## α-Al2O3 in R-3c, Ge on Al's site next to Si on Al's site, charge +1, spin 1/2, about C1 symmetry, nucleus: Ge with 5 O at 1.87 to 2.14 Å, part of the defect and with the most spin
PBEsol on HSE06 geometries results
remark: this charge is never the stable one; the isotropic part lacks core polarization
a_iso(⁷³Ge): -1421 MHz
uniaxial part (A∥ − A_iso)/2 of the Ge-73 hyperfine tensor: -2.16 MHz

## wurtzite AlN in P63mc, C on N's site next to O on N's site, charge -1, spin 1/2, about Cs symmetry, nucleus: Al with 4 N at 1.89 to 1.93 Å, 2.94 Å from the atom with the most spin
DD-PBE0 on HSE06 geometries results
remark: this charge is never the stable one; the isotropic part lacks core polarization
a_iso(²⁷Al): -9.58 MHz
b(²⁷Al) = (A∥ − A_iso)/2: 3.17 MHz